Simulation summary

R-3 MnTiO3(0001) on P63/mmc Li3P(0001) was studied in r²SCAN+rVV10, where its ideal work of separation equals 1.92 J/m^2, its shortest nearest-neighbour distance across the interface equals 1.92 Å and its interface dipole equals -0.39 eV.
Within r²SCAN+rVV10 with HSE06 band edges, the silver indium oxide (11-20)/nickel bromide (0001) heterointerface is found to have a valence-band offset (AgInO2 minus NiBr2) of 1.35 eV and a conduction-band offset (AgInO2 minus NiBr2) of -0.31 eV.
Within r²SCAN+rVV10, a film of Gd2BiO2(001) on titanium monoselenide (10-10) is found to have an ideal work of separation of 1.81 J/m^2, a shortest nearest-neighbour distance across the interface of 2.77 Å and a work function difference (Gd2BiO2 minus TiSe) of 0.17 eV.
Within r²SCAN with HSE06 band edges, crystalline molybdenum monocarbide on amorphous zirconia, with 7 O/nm² at the interface (remark: a learned potential made the glass; doubtful) is found to have a p-SBH of 3.417 eV.
a bilayer with tin disulfide on top of hafnium nitride bromide was studied in r²SCAN+rVV10, where its interlayer binding energy per unit area equals 13.15 meV Å⁻², its interfacial distance equals 3.461 Å and its interface dipole equals 0.047 eV.
Within DFT (r2SCAN), Au2Ga on AlSb(001) is found to have a γ_int of 0.35 J/m^2.
Within r²SCAN+rVV10 with HSE06 band edges, the indium monosulfide (100)/Ga2AsP(100) [zincblende (110)] heterointerface is found to have a valence-band offset (InS minus Ga2AsP) of -1.54 eV and a conduction-band offset (InS minus Ga2AsP) of -1.41 eV.
gallium nitride covered by amorphous Si0.6Ta0.4O1.89N0.21 was studied in r²SCAN with hybrid band edges (remark: a learned potential made the glass), where its hole tunneling barrier equals 1.097 eV.